DFT results

4H-silicon carbide (P6_3mc), sulfur-vacancy pair (S_{C}–V_{Si}), 4H polytype, charge -1, spin 1/2, on the hexagonal site of C and the quasi-cubic site of Si, about C1 symmetry, nucleus: Si with 4 C at 1.85 to 1.89 Å, 1.85 Å from the atom with the most spin by HSE06 (remark: the isotropic part lacks core polarization) -> weakest principal silicon-29 hyperfine coupling 29.4 MHz, ²⁹Si principal hyperfine coupling constant (intermediate in magnitude) 32.1 MHz, silicon-29 hyperfine interaction along the principal axis of strongest coupling 34.9 MHz
diamond cubic Si (Fd-3m), Pt on Si's site next to S on Si's site, charge +1, spin 1/2, about C1 symmetry, nucleus: Si with 4 Si at 2.35 to 2.37 Å, 5.92 Å from the atom with the most spin by HSE06 (remark: the isotropic part lacks core polarization) -> weakest principal silicon-29 hyperfine coupling -18.5 MHz, ²⁹Si principal hyperfine coupling constant (intermediate in magnitude) -19.0 MHz, silicon-29 hyperfine interaction along the principal axis of strongest coupling -30.0 MHz